First-principles data

According to PET-OMAD-S (machine-learned potential), the neutral silicon self-interstitial in HfSiS (space group P4/nmm) (24-atom cell, μ$_i$ = μ$_i$(pure element)) has a defect formation energy of 4.69 eV.